Computed values

1. hydrogen-passivated (2×1) reconstruction of the silicon (001) surface, outside the reaction site, reaction AsCl3(g) → AsCl2* + Cl* (dissociative adsorption) at neighbouring atoms of two dimers in one row (bare Si and bare Si), surface cell area 2.36 nm²: r²SCAN+rVV10 zero-point correction to the adsorption energy before reaction 0.01 eV, zero-point correction to the reaction energy (from the separated reactants to the product) 0.04 eV
2. fluorinated wurtzite ZnO(10-10), with 11.9 F per nm², band of the antisymmetric Zn-F stretch of F bonded to two Zn (mixed with the antisymmetric Zn-O stretch of O bonded to four Zn; antisymmetric Zn-F stretch of F bonded to three Zn; 9 modes per cell), 1.3 nm² supercell: rev-vdW-DF2 mean length of the stretching bonds 1.945 Å
3. cubic nickel in Fm-3m, open [11-2] step on the (111) surface, vicinal model: unreconstructed (465), single-height steps, terrace width = 12.2 Å: r²SCAN+rVV10 on rescaled PBEsol geometries (remark: such dipoles came out smaller than the few measured ones) step dipole moment per period (positive if it lowers the work function) 0.319 D
4. gaseous PH2(NEtMe), name: (ethylmethylamino)phosphine: G0W0@ωB97X-D3(BJ)//ωB97X-D3(BJ) (remark: not checked against measurements) binding energy of occupied level 12 (counted from the highest, with levels of like energy grouped) 20.9 eV, binding energy of occupied level 13 (counted from the highest, with levels of like energy grouped) 22.3 eV, binding energy of occupied level 14 (counted from the highest, with levels of like energy grouped) 24.2 eV, binding energy of occupied level 15 (counted from the highest, with levels of like energy grouped) 28.2 eV